| Compound | Space group | System | Functional | Hi donor depth below the CBM, calculated with the HSE06 hybrid functional [eV] | HSE06 defect acceptor level above the VBM [eV] | Deepest defect level from the nearest band edge (HSE06) [eV] |
|---|---|---|---|---|---|---|
| tysonite LaF3 | P-3c1 | H_i center | the study of a defect in HSE06 (on r2SCAN+rVV10's structures) | 3.66 | 6.14 | 3.66 |